AsNiY in P6₃/mmc, (0001) slab, spin-unpolarized; PBEsol; surface energy σ: 1.8 J m-2
Al₂Co₄CuGe₃Nb₅ in I4̄m2; r2SCAN; V/N: 16 A^3/atom
Sr4Ga8Ge15 in R3, (02-21) surface; r2SCAN+rVV10; surface energy σ: 1.0 J m-2
Ag₆YZn₆ in Immm; r2SCAN; ρ: 8.69 g/cm³; decomposition energy ΔE_d (compound minus competing phases): 5 meV/atom; energy of cohesion: 2.49 eV/atom; Fermi-level density of states: 0.35 per eV per atom
Re₂Ta₂V in P4/mmm; Ziman's formula (on r2SCAN's electron-phonon coupling, with PBEsol's spin-orbit correction); temperature coefficient of the phonon-limited resistivity at 300 K (r2SCAN, with any spin-orbit correction): 0.381 % per K
Ge₆Ho₂Ni in Amm2; r2SCAN (remark: 4f moments left out); magnetization M: 0.0 μ_B/atom
Be₂Ni₃Si₄ in Imm2; anisotropic Eliashberg theory in r2SCAN; superconducting transition temperature from anisotropic Eliashberg theory with the r2SCAN functional: 5.5 K
BeO₃Si in Ibam, temperature: 300; Boltzmann equation in r2SCAN; r2SCAN BTE lattice thermal conductivity at 300 K, averaged over x, y and z: 31.41 W/(m K); lattice thermal conductivity along the least conductive direction at 300 K (r2SCAN): 25.9 W/(m K); ratio of maximum to minimum directional lattice thermal conductivity at 300 K from the Boltzmann transport equation with the r2SCAN functional: 1.48; mean relative phonon linewidth at 300 K (BTE, r2SCAN): 0.81 %; r2SCAN BTE coherent share of κ_lat at 300 K: 1.56 %
CeS₄Sr₂ in Pbam; r2SCAN+rVV10; G-modulus: 26 GPa; E-modulus: 68 GPa
Cs₂CuSTe₃V in P1̄, temperature: 300; r2SCAN; max. principal κ_L (300 K, BTE, r2SCAN): 0.51 W/(m K); r2SCAN-BTE orientationally averaged lattice thermal conductivity at 300 K in the isotopically pure limit: 0.30 W/(m K); relative weight of four-phonon processes in the scattering of heat-conducting phonons at 300 K (r2SCAN Boltzmann transport): 21.2 %; Λ_50 at 300 K (phonon BTE, r2SCAN): 6.1 nm; κ_L along a at 300 K (BTE, r2SCAN): 0.51 W/(m K); b-axis lattice thermal conductivity at 300 K from the Boltzmann transport equation with r2SCAN: 0.27 W/(m K)
Bi₂CsPbRbSn in P2₁2₁2₁; r2SCAN; G-modulus: 4 GPa; E-modulus: 11 GPa
BNNb₃ in R3̄, (21̄1̄3) slab; r2SCAN; surface energy σ: 2.5 J m-2
Pd₃S₈ in R3̄; r2SCAN; ρ: 4.74 g/cm³; decomposition energy ΔE_d (compound minus competing phases): 57 meV/atom; energy of cohesion: 3.49 eV/atom; Fermi-level density of states: 0.39 per eV per atom
As₃LiSi₃ in Pbam; r2SCAN+rVV10; G-modulus: 23 GPa; E-modulus: 57 GPa
Al₁₇Cu₁₂ in I4̄3m; r2SCAN; V/N: 14 A^3/atom
NaCl-type InP; r2SCAN; r2SCAN resistivity of a square wire of width 8 nm at 300 K, including any spin-orbit correction: 49.8 uOhm cm; electron Drude lifetime τ_D at T = 300 K from r2SCAN, with spin–orbit correction if any: 3.1 fs; phonon-limited resistivity at 77 K from the Ziman formula (r2SCAN, including any spin-orbit correction): 7.01 uOhm cm; plasma energy ħω_p calculated with r2SCAN, including any SOC shift: 6.20 eV; temperature coefficient of the phonon-limited resistivity at 300 K (r2SCAN, with any spin-orbit correction): 0.356 % per K; ratio of worst-direction to best-direction resistivity in r2SCAN, after any SOC correction: 1.00